Simulation summary

Calculations on triclinic Mn₄H₁₇P₉O₂₃ [P1] with r²SCAN+U+rVV10 yield a formation energy of -1.56 eV per atom.
Calculations on cubic HoIr [Pm-3m] with DFT (r2SCAN) yield a formation energy of -0.97 eV per atom. In experiments on it, the formation enthalpy is -161 kJ/mol (298 K, high temperature calorimetry).
With r²SCAN+rVV10, we obtain for tetragonal KPtGa₄Ge₂ [P4/mmm] a formation energy of -0.33 eV per atom.
Calculations on PdTa12Mo11O48 [Fmmm] with r²SCAN+U yield a formation energy of -2.64 eV per atom.
Calculations on orthorhombic Ba₂SnP₂Te [Pnma] with r²SCAN+rVV10 yield a formation energy of -1.07 eV per atom.
Calculations on monoclinic KNaZn₂H₂Te₂ [P2₁/m] with r²SCAN+rVV10 yield a formation energy of -0.55 eV per atom.
With DFT (r2SCAN), we obtain for orthorhombic Ba₂Y₂O₅ [Pnma] a formation energy of -3.35 eV per atom.
Calculations on triclinic Li₆Bi₈O₂₂(O₂) [P-1] with r²SCAN+rVV10 yield a formation energy of -1.16 eV per atom.
Calculations on trigonal Hf₅AuB₈Bi [P3m1] with DFT (r2SCAN) yield a formation energy of -0.87 eV per atom.
Calculations on MnAl7Nb8O31F [Pm] with r²SCAN0 yield a formation energy of -3.09 eV per atom.
Calculations on tetragonal Cu₃VO₄ (copper(I) vanadate) [I-42m] with DFT (r2SCAN) yield a formation energy of -1.34 eV per atom.
Calculations on Ti10C9Sb2 [R-3m] with DFT (r2SCAN) yield a formation energy of -0.90 eV per atom.
With DFT (r2SCAN), we obtain for Ti3GaO [Cmcm] a formation energy of -1.46 eV per atom.
Calculations on KAgMgSiO4 [Pc] with DFT (r2SCAN) yield a formation energy of -2.27 eV per atom.
With DFT (r2SCAN), we obtain for monoclinic LaTiSbO₆ [P2/m] a formation energy of -2.84 eV per atom.
Calculations on hexagonal LiBeSb [P6₃mc] with DFT (r2SCAN) yield a formation energy of -0.33 eV per atom.